Calculated properties

We ran HSE on Cd2Hg2ZnS5 in Cm and found that its calculated band gap is 1.45 eV.

We ran MACE-MPA-0 (machine-learned potential) on TiSiO4 in F-43m (+3% biaxial strain in the (001) plane, other dimensions held) and found that its energy relative to the unstrained cell is 24.45 meV/atom and its mean in-plane stress, positive in tension is 5.886 GPa.

We ran r²SCAN on Sr2RuN2 in I4/mmm and found that its volume is 19.3 Å³/atom.

We ran GAM on orthorhombic Pt2CuAl in Cmmm, orthorhombic and found that its formation energy is -0.60 eV/atom.

We ran LDA on rhombohedral KNaBa2Br6 in R3, rhombohedral ((0001) plane strained biaxially by +1.5%) and found that its calculated band gap is 4.05 eV.

When GaAl5P3As3 in Pmm2 is calculated with r²SCAN, the calculated smallest direct gap is 1.517 eV.

We ran HSE on NiSiO3 in R-3 (-1.5% uniaxial strain along [0001]) and found that its largest spin moment on one atom is 1.736 μB, its energy relative to the unstrained cell is 2.179 meV/atom and its uniaxial stress, positive in tension is -5.346 GPa.

When monoclinic NbMo3Al4 in Pm, monoclinic is calculated with GGA-PBEsol, the elastic Debye temperature is 407.3 K.